Ca4Au10In3 (space group Cmce)
functional: DFT (r2SCAN)
L* value: 88
CIELAB a* (+ red, − green): 0.00
colour coordinate b*: 5
C* (CIELAB color): 5

BaCa5Au6 (space group P2/m)
functional: DFT (r2SCAN)
L* value: 68
CIELAB a* (+ red, − green): 17
colour coordinate b*: 8
C* (CIELAB color): 19

NbPt5Cu (space group P4/mmm, tetragonal)
functional: DFT (r2SCAN)
L* value: 82
CIELAB a* (+ red, − green): -1
colour coordinate b*: -5
C* (CIELAB color): 5

BaAg3Ge (space group I4mm, tetragonal)
functional: DFT (r2SCAN)
L* value: 79
CIELAB a* (+ red, − green): 1
colour coordinate b*: -2
C* (CIELAB color): 2

La5CoAl2 (space group Pbam, orthorhombic)
functional: DFT (r2SCAN)
L* value: 81
CIELAB a* (+ red, − green): -1
colour coordinate b*: -2
C* (CIELAB color): 2

Ba2Zn3Al4Sn (space group P-4m2, tetragonal)
functional: DFT (r2SCAN)
L* value: 80
CIELAB a* (+ red, − green): 1
colour coordinate b*: -2
C* (CIELAB color): 2

BaAl2 (space group C2/m, monoclinic)
functional: DFT (r2SCAN)
L* value: 75
CIELAB a* (+ red, − green): -2
colour coordinate b*: -4
C* (CIELAB color): 5

TmZnAl (space group P63/mmc)
functional: DFT (r2SCAN)
L* value: 73
CIELAB a* (+ red, − green): 9
colour coordinate b*: 9
C* (CIELAB color): 13

ScZrFeRu (space group F-43m)
functional: DFT (r2SCAN)
L* value: 76
CIELAB a* (+ red, − green): 3
colour coordinate b*: 2
C* (CIELAB color): 4

Ba3Mg3Zn8 (space group Immm, orthorhombic)
functional: DFT (r2SCAN)
L* value: 86
CIELAB a* (+ red, − green): -1
colour coordinate b*: 8
C* (CIELAB color): 8

Tb2Al (space group Pnma)
functional: DFT (r2SCAN)
L* value: 78
CIELAB a* (+ red, − green): -2
colour coordinate b*: 4
C* (CIELAB color): 5

Mo5Pt4 (space group I4/mmm, tetragonal)
functional: DFT (r2SCAN)
L* value: 84
CIELAB a* (+ red, − green): 2
colour coordinate b*: 1
C* (CIELAB color): 2

Mg2VRh3 (space group P4/mmm)
functional: DFT (r2SCAN)
L* value: 80
CIELAB a* (+ red, − green): 2
colour coordinate b*: 2
C* (CIELAB color): 3

Zr6NbIr5 (space group Cmmm, orthorhombic)
functional: DFT (r2SCAN)
L* value: 81
CIELAB a* (+ red, − green): 1
colour coordinate b*: 4
C* (CIELAB color): 4

VCrRuGe (space group F-43m, cubic)
functional: DFT (r2SCAN)
L* value: 79
CIELAB a* (+ red, − green): 2
colour coordinate b*: -5
C* (CIELAB color): 5

Y6Mg2ON (space group Fm-3m, cubic)
functional: DFT (r2SCAN)
L* value: 75
CIELAB a* (+ red, − green): -7
colour coordinate b*: 0.00
C* (CIELAB color): 7

WMoTeS3 (space group P3m1, trigonal)
functional: r2SCAN+rVV10
L* value: 69
CIELAB a* (+ red, − green): 1
colour coordinate b*: -5
C* (CIELAB color): 5

Ca3N4 (space group C2/m, monoclinic)
functional: DFT (r2SCAN)
L* value: 66
CIELAB a* (+ red, − green): 5
colour coordinate b*: -1
C* (CIELAB color): 5

YPd6O8 (space group Fm-3m, cubic)
functional: DFT (r2SCAN)
L* value: 62
CIELAB a* (+ red, − green): 3
colour coordinate b*: 1
C* (CIELAB color): 3

HfRh2Sn2 (space group Pmmn, orthorhombic)
functional: DFT (r2SCAN)
L* value: 72
CIELAB a* (+ red, − green): 4
colour coordinate b*: -1
C* (CIELAB color): 4

YAg6Ga2 (space group P4/mmm)
functional: DFT (r2SCAN)
L* value: 87
CIELAB a* (+ red, − green): -1
colour coordinate b*: 14
C* (CIELAB color): 14

Ni6AlGe (space group P4/mmm, tetragonal)
functional: DFT (r2SCAN)
L* value: 86
CIELAB a* (+ red, − green): -2
colour coordinate b*: 5
C* (CIELAB color): 6

CrRhGa2 (space group Fm-3m, cubic)
functional: DFT (r2SCAN)
L* value: 74
CIELAB a* (+ red, − green): 1
colour coordinate b*: 2
C* (CIELAB color): 2

Ca2Rh3GaGe4 (space group P-4m2, tetragonal)
functional: DFT (r2SCAN)
L* value: 76
CIELAB a* (+ red, − green): 3
colour coordinate b*: 3
C* (CIELAB color): 4

YZrAl4 (space group F-43m, cubic)
functional: DFT (r2SCAN)
L* value: 82
CIELAB a* (+ red, − green): 0.00
colour coordinate b*: 4
C* (CIELAB color): 4

Ca3Zn2Si3 (space group Cmcm)
functional: DFT (r2SCAN)
L* value: 74
CIELAB a* (+ red, − green): -1
colour coordinate b*: -1
C* (CIELAB color): 1

Ru9Al3B8 (space group P-62m, hexagonal)
functional: DFT (r2SCAN)
L* value: 74
CIELAB a* (+ red, − green): 0.00
colour coordinate b*: -1
C* (CIELAB color): 1

LaIrZn (space group Pnma)
functional: DFT (r2SCAN)
L* value: 79
CIELAB a* (+ red, − green): -2
colour coordinate b*: 1
C* (CIELAB color): 3

Sr2ScPt3As4 (space group P-4m2)
functional: DFT (r2SCAN)
L* value: 68
CIELAB a* (+ red, − green): -2
colour coordinate b*: 0.00
C* (CIELAB color): 2

Cu5AgAu2 (space group Pbam, orthorhombic)
functional: DFT (r2SCAN)
L* value: 84
CIELAB a* (+ red, − green): 1
colour coordinate b*: 11
C* (CIELAB color): 11

SrHgPb (space group P63mc, hexagonal)
functional: DFT (r2SCAN)
L* value: 85
CIELAB a* (+ red, − green): -3
colour coordinate b*: 2
C* (CIELAB color): 3

HfCuGe (space group I4/mmm)
functional: DFT (r2SCAN)
L* value: 75
CIELAB a* (+ red, − green): -1
colour coordinate b*: 2
C* (CIELAB color): 2